Computed values

compound & space group & case & functional & remark & result \\
\hline
C & Fd-3m & interstitial C next to interstitial H, charge 0, spin 1/2, about Cs symmetry, nucleus: C with 4 C at 1.49 to 1.56 Å, 2.21 Å from the atom with the most spin, mean of 2 alike & HSE06 & - & ¹³C isotropic hyperfine parameter a$_{iso}$ 37.4 MHz; dipolar ¹³C hyperfine coupling constant T (A∥ = a$_{iso}$ + 2T) 3.38 MHz; net unpaired spin inside the atomic Voronoi polyhedron 0.029 electrons; PAW-sphere s spin population of the atom 0.005 electrons; integrated p spin density inside the atomic PAW sphere 0.014 electrons \\
4H-silicon carbide & - & oxygen interstitial complexed with a hydrogen interstitial, 4H polytype, charge 0, spin 1/2, about C1 symmetry, nucleus: C with 4 Si at 1.87 to 1.90 Å, 4.48 Å from the atom with the most spin & DD-PBE0 on HSE06 geometries & this charge is never the stable one & ¹³C isotropic hyperfine parameter a$_{iso}$ 25.4 MHz; dipolar ¹³C hyperfine coupling constant T (A∥ = a$_{iso}$ + 2T) 1.03 MHz; net unpaired spin inside the atomic Voronoi polyhedron 0.012 electrons \\